Computed values

Task: estimate the r2SCAN result for Au on Si's site next to interstitial H in diamond cubic Si (Fd-3m) (charge -2) (remark: such values missed their lab check; one k-point can split like atoms by about 0.3 eV; the frozen core may make Si's shifts 10 to 20% too large).
Answer: ΔEB(Si 2p) relative to the perfect crystal (initial state, mean of 3 atoms 2.3 Å from the defect centre) -1.00 eV, ΔEB(Si 2p) relative to the perfect crystal (initial state, mean of 3 atoms 3.1 Å from the defect centre) -0.63 eV, defect-induced change in the 2p binding energy of one silicon atom 3.2 Å from the center of the defect (initial-state model, relative to the perfect crystal) -0.82 eV, defect-induced change in the 2p binding energy of one silicon atom 3.6 Å from the center of the defect (initial-state model, relative to the perfect crystal) -0.47 eV, ΔEB(Si 2p) relative to the perfect crystal (initial state, mean of 2 atoms 3.7 Å from the defect centre) -0.48 eV and ΔEB(Si 2p) relative to the perfect crystal (initial state, mean of 6 atoms 4.0 Å from the defect centre) -0.68 eV

Task: estimate the r2SCAN result for C on N's site next to interstitial H in Si2N2O (Cmc21) (charge 0) (remark: such values missed their lab check; the frozen core may make Si's shifts 10 to 20% too large).
Answer: ΔEB(Si 2p) relative to the perfect crystal (initial state, mean of 3 atoms 2.0 Å from the defect centre) -0.30 eV, defect-induced change in the 2p binding energy of one silicon atom 4.2 Å from the center of the defect (initial-state model, relative to the perfect crystal) 0.09 eV and defect-induced change in the 2p binding energy of one silicon atom 4.5 Å from the center of the defect (initial-state model, relative to the perfect crystal) -0.08 eV

Q: What does r2SCAN give for the carbon–fluorine complex (C_O–Fᵢ) in quartz (silica) (No. 154) (defect charge of -1) (remark: such values missed their lab check; the frozen core may make Si's shifts 10 to 20% too large)?
A: The Si 2p binding energy shift from the defect-free crystal in the initial-state approximation, for one atom 2.1 Å from the defect centre (lower value of 2 site types at this distance) is -2.13 eV, the Si 2p BE shift vs. defect-free bulk in the initial-state approximation (single atom 2.1 Å from the defect centre, higher-valued of 2 environments at this distance) is -2.07 eV, the defect-induced change in the 2p binding energy of one silicon atom 3.0 Å from the center of the defect (initial-state model, relative to the perfect crystal) is -0.73 eV and the defect-induced change in the 2p binding energy of one silicon atom 3.6 Å from the center of the defect (initial-state model, relative to the perfect crystal) is -0.68 eV.

Q: What does r2SCAN give for a boron-for-silicon substitution in zinc-blende Si₀.₅Ge₀.₅ (ordered alloy, q = -1) (remark: such values missed their lab check; metastable, as the same atoms form a lower defect; one k-point can split like atoms by about 0.3 eV; the frozen core may make Si's shifts 10 to 20% too large)?
A: The ΔEB(Si 2p) relative to the perfect crystal (initial state, mean of 7 atoms 3.8 Å from the defect centre) is -0.30 eV and the ΔEB(Si 2p) relative to the perfect crystal (initial state, mean of 4 atoms 3.9 Å from the defect centre) is -0.29 eV.

Q: What does r2SCAN give for the vacancy–hydrogen complex (Vac_N–Hᵢ) in β-silicon nitride (No. 176) (charge state -2, at the N site coordinated by 3 Si at 1.73–1.74 Å) (remark: such values missed their lab check; the frozen core may make Si's shifts 10 to 20% too large)?
A: The defect-induced change in the 2p binding energy of one silicon atom 1.0 Å from the center of the defect (initial-state model, relative to the perfect crystal) is -1.92 eV, the ΔEB(Si 2p) relative to the perfect crystal (initial state, mean of 2 atoms 2.0 Å from the defect centre) is -1.99 eV, the defect-induced change in the 2p binding energy of one silicon atom 2.9 Å from the center of the defect (initial-state model, relative to the perfect crystal) is -0.82 eV and the ΔEB(Si 2p) relative to the perfect crystal (initial state, mean of 2 atoms 3.5 Å from the defect centre) is -1.15 eV.

Task: estimate the r2SCAN result for P on C's site next to interstitial C in 4H-SiC (P63mc) (4H polytype, charge +1, on the C site with 4 Si at 1.89 Å) (remark: such values missed their lab check; the frozen core may make Si's shifts 10 to 20% too large).
Answer: defect-induced change in the 2p binding energy of one silicon atom 3.4 Å from the center of the defect (initial-state model, relative to the perfect crystal) 0.19 eV and defect-induced change in the 2p binding energy of one silicon atom 3.6 Å from the center of the defect (initial-state model, relative to the perfect crystal) 0.06 eV